DFT results

Calculations on BeZn4Se2Te3 [Cm] with DFT-r2SCAN yield a hole eff. mass (directional harmonic avg.) of 0.390 mₑ.
With DD-RSH-CAM, we obtain for ordered Sr₀.₅Ca₀.₅Te [P4/mmm] a calculated min. direct gap of 2.716 eV.
Calculations on CdZn3Se3Te [P3m1] with DFT-PBEsol yield an elastic stiffness coefficient c13 of 35.19 GPa, an elastic stiffness coefficient c33 of 107.9 GPa, an elastic stiffness coefficient c44 of 18.68 GPa, a Poisson's ratio from the Hill-averaged bulk and shear moduli of 0.324, a speed of sound (longitudinal, polycrystalline) of 3.935 km/s and a shear sound speed (polycrystalline) of 2.009 km/s.
With DFT-r2SCAN, we obtain for Sc₂O₂Se [P3̄m1] an average volume per atom of 14 A^3/atom.
Calculations on Ta₂O₅ [Pmmn] (+3% biaxial strain in the (001) plane) with DFT-r2SCAN yield a calculated band gap of 2.6 eV. Experimentally, Ta2O5 (phase not stated) has a band gap of 4.0 eV (n-type).
With DFT-PBEsol, we obtain for Mo₄CoSi [I422] a room-temperature resistivity of 82 micro-ohm cm.
Calculations on LuRuSn [P4/nmm] (on the lattice of LaRuSn) with DFT-r2SCAN yield an out-of-plane (c-axis) ρλ product of 23.12 10⁻¹⁶ Ω m².
With DFT-r2SCAN, we obtain for Ba2Cu2STeSe [Cm] (+2% biaxial strain in the (001) plane) an E_strain of 4.137 meV atom⁻¹ and an average in-plane stress (tensile positive) of 1.215 GPa.
Calculations on AuAgIn₂O₄ [P6̄m2] (at 4 GPa) with r2SCAN+SOC yield an average volume per atom of 14 A^3/atom.
Calculations on MgZnSe2 [R3m] with DFT (LDA) yield an electron effective mass of 0.12 mₑ.
Calculations on Hf₄ZnGa [I422] with DFT-PBEsol yield a room-temperature resistivity of 44 micro-ohm cm.
With DFT-HSE06, we obtain for MoNb2Al9 [Fmmm] an average volume per atom of 15 A^3/atom.
Calculations on ordered Cd₀.₈Zn₀.₂S₀.₄Se₀.₆ [Imm2] with DFT-PBEsol yield a formation energy from the elements of -0.6 eV/atom.
With DFT-r2SCAN, we obtain for CdZn4Te5 [Imm2] a hole eff. mass (directional harmonic avg.) of 0.271 mₑ.
Calculations on NaInSnF₆ [P312] with PET-MAD-S 1.6 (machine-learned potential) yield an elastic stiffness coefficient c44 of 8.02 GPa, a Poisson's ratio from the Hill-averaged bulk and shear moduli of 0.382, a speed of sound (longitudinal, polycrystalline) of 2.984 km/s, a shear sound speed (polycrystalline) of 1.305 km/s and a Debye temperature from elastic constants of 166.3 K.
With r2SCAN+D4, we obtain for Ag4C2S5O [P1] an average volume per atom of 19 A^3/atom.